Computed values

We ran r2SCAN on an O atom (bonded to 2 In, 1 Ga and 1 Zn; 3.02 Å from the defect) at an O vacancy (charge 0; the missing O was bonded to 2 In and 1 Ga; nearest metals Ga at 1.1 Å, In at 2.0 Å, In at 3.0 Å, Zn at 3.2 Å and In at 3.6 Å) in a-InGaZnO$_4$ (cooling rate 270 K/ps) (remark: such values missed their lab check; a learned potential made the glass; includes a lasting rearrangement of the glass) and found that its nuclear quadrupole coupling constant C_Q of ¹⁷O is 2.79 MHz and its η (EFG) is 0.42.